DFT results

Calculations on Ti on B's site in BN [F-43m] (charge 0, spin 1/2, about D2d symmetry, nucleus: B with 4 N at 1.56 Å, 3.62 Å from the atom with the most spin, mean of 2 alike) with hybrid DFT (HSE06) (remark: in a test radical the isotropic part was over 25% off the all-electron value) yield a smallest-magnitude principal value of the ¹¹B hyperfine tensor of -0.49 MHz, a boron-11 HFC principal value (second largest in magnitude) of -0.52 MHz, a largest-magnitude principal value of A(¹¹B) of 1.02 MHz and a core-polarization contribution to the ¹¹B isotropic hyperfine coupling constant of 0.00 MHz.